First-principles data

Q: What does r2SCAN+rVV10//rev-vdW-DF2 give for the reaction SiI2N(CH3)2* → N(CH3)2* + SiI2* on Si-terminated hexagonal MoSi2(10-11) (remark: the same calculation in rev-vdW-DF2 missed its lab check; the barrier may be too low, as DFT didn't follow the whole path)?
A: The activation barrier from the adsorbed reactant is 0.42 eV.

Q: What does ωB97M-V/C-PCM//B3LYP-D4 give for the reaction in which HF$_{2}$⁻, accompanied by NH$_{4}$⁺, splits the Si–N bond of the silicon nitride model fragment SiF$_{3}$-N(SiH$_{3}$)$_{2}$ in an aqueous medium (3 additional explicit water molecules, 1 M preassociated etchant, associative pathway) (remark: this method missed its lab check; in ωB97M-V/SMD it lies below a neighboring minimum, so is no barrier from that side)?
A: The Gibbs energy of the first transition state relative to the separated reactants (Si-F forms, 25 °C) is 35.2 kJ/mol.